| crystal | system | method | remark | substitution energy E_sub [eV] |
|---|---|---|---|---|
| normal spinel V₂ZnO₄ | substitutional platinum impurity at the vanadium site, substituted fraction x = 1/8 | r2SCAN | not the ground state; doubtful: it includes the strain energy of another functional's geometry | 6.6 |